Computed values

Formula, Space group, Case, Method, Remark, Result
gallium(III) phosphide (GaP), -, "substitutional iridium on the gallium site (Ir_Ga), charge +2, atom: P with 1 Ir at 2.27 Å and 3 Ga at 2.43 Å, 2.3 Å from the defect", HSE06 ΔSCF on r2SCAN geometries, "such values missed their lab check, which had only other elements; one k-point can split like atoms by about 0.3 eV; less sure, as charge may have moved towards the hole", P 2p core-level binding energy shift from the defect-free crystal 1.17 eV
α-quartz germania, -, "phosphorus–vacancy complex (P_Ge–V_O), charge -1, atom: P with 4 O at 1.48 to 1.59 Å, part of the defect", HSE06 ΔSCF on r2SCAN geometries, "such values missed their lab check, which had only other elements", P 2p core-level shift with respect to P_Ge in the +1 charge state -2.21 eV
4H-SiC, P63mc, "Cl on C's site next to P on Si's site, 4H polytype, charge 0, on the C site with 4 Si at 1.88 to 1.90 Å and the Si site with 4 C at 1.89 to 1.90 Å, atom: P with 3 C at 1.81 Å and 3 Si at 2.47 Å, part of the defect", HSE06 ΔSCF on r2SCAN geometries, "such values missed their lab check, which had only other elements", P 2p core-level shift with respect to P_Si in the +1 charge state -2.07 eV
zinc-blende InP, F-43m, "Cu on In's site, charge -2, atom: P with 1 Cu at 2.30 Å and 3 In at 2.53 to 2.54 Å, 2.3 Å from the defect", r2SCAN ΔSCF, "such values missed their lab check, which had only other elements; one k-point can split like atoms by about 0.3 eV", P 2p core-level binding energy shift from the defect-free crystal -0.73 eV; initial-state term of ΔE_B(P 2p) (defective minus perfect crystal) -0.74 eV; core-hole screening component of the phosphorus 2p XPS chemical shift vs. the defect-free crystal 0.01 eV